{"compound": "Pr3SbO7", "space_group": "#63", "system": "(201) slab, O (out of PrO2) termination above O (out of PrO2), PrSbO (out of PrSbO2) and PrO2, from the bulk band edges", "method": "DFT-r2SCAN", "remark": "4f levels left out", "ionization energy [eV]": 6.83}